With DFT (r2SCAN), we obtain for Mo2BeB (space group Amm2, #38) a shear modulus of 201 GPa and a Young's modulus of 487 GPa.